Compound & Space group & Functional & Δ$_{SC}$ (no 4f moments) [meV] & Superconducting penetration depth λ$_{L}$ (4f moments omitted) [nm] & Coherence length in the absence of 4f local moments [nm] & Sommerfeld constant γ including the electron-phonon factor (1 + λ) [mJ/(K² mol of formula units)] & Spin-summed density of states at the Fermi energy [per eV per atom] & Free-carrier plasma frequency [eV] \\
\hline
HoNiGe$_{3}$ & Cmmm & r2SCAN & 0.088 & 56 & 1200 & 4.0 & 0.24 & 4.2 \\